First-principles data

r²SCAN+rVV10 on rescaled PBEsol geometries gives the ledge along [001] on the (110)-oriented surface of MoSi2 (C11b structure, unreconstructed, monolayer-high step) (remark: this method missed its lab check; not converged with the slab's thickness or the k-mesh) a step energy per unit length normalized to that of the step along [1-10] of 2.47.